Calculated properties

Task: estimate the r²SCAN result for Cu3S4 (Fd-3m, No. 227).
Answer: bulk elastic modulus 100 GPa

Task: estimate the r2SCAN+rVV10 result for LiNbSeS (P6_3mc, No. 186).
Answer: bulk elastic modulus 81 GPa